First-principles data

Q: What does LDA give for a neutral Mo vacancy in MoSiC2 [P63mc] (32-atom cell, from the pure elements) (remark: doubtful: it includes the strain energy of another functional's geometry)?
A: The formation energy is 3.0 eV.

Task: estimate the RPBE result for a neutral Br-on-Sr antisite defect in orthorhombic strontium bromide (SrBr$_2$) [Pnma] (Br-rich limit, 24-atom supercell) (remark: doubtful: it includes the strain energy of another functional's geometry).
Answer: formation energy 0.4 eV

Task: estimate the rev-vdW-DF2 result for a neutral O interstitial in 2H-MoTe$_2$ [P6$_3$/mmc] (Te-rich limit, 24-atom supercell).
Answer: formation energy -1.0 eV

Q: What does LDA give for a neutral Ga-on-As antisite defect in trigonal Al$_2$AsGaP$_2$ [P3m1] (24-atom supercell, referenced to the pure elements) (remark: doubtful: it includes the strain energy of another functional's geometry)?
A: The formation energy is 1.9 eV.

Q: What does r2SCAN+D3(BJ) give for the neutral Lu vacancy in fluorite-type H$_2$Lu [Fm$\bar{3}$m] (Lu-rich limit, 24-atom supercell) (remark: doubtful: it includes the strain energy of another functional's geometry)?
A: The formation energy is 3.6 eV.

Task: estimate the r2SCAN result for the neutral Si vacancy (site 3 of 3) in triclinic C$_2$Ge$_3$Si$_3$Sn$_2$ [P1] (30-atom supercell, referenced to the pure elements) (remark: doubtful: it includes the strain energy of another functional's geometry).
Answer: formation energy -0.2 eV

Task: estimate the r2SCAN+D3(BJ)-ATM result for a neutral Ge-on-Si antisite defect in monoclinic GeO$_8$SiSn$_2$ [P2] (48-atom supercell, referenced to the pure elements).
Answer: formation energy 3.0 eV

Task: estimate the LAK result for the neutral Te vacancy in rhombohedral Cd$_2$SeTe [R3m] (biaxially strained by -1.2% in the (0001) plane ({111} in cubic notation), cell of 28 atoms, elemental reference states) (remark: doubtful: it includes the strain energy of another functional's geometry).
Answer: formation energy 1.7 eV